DFT results

Formula, Symmetry, System, Theory, Result
K5Cl4Br, "R-3m, #166", -, GGA-PBEsol, E_f -2.0 eV per atom
Al2PAs, "P3m1, #156", (11-20) in-plane biaxial strain of -3%, PBE+D3, computed minimum direct band gap 1.552 eV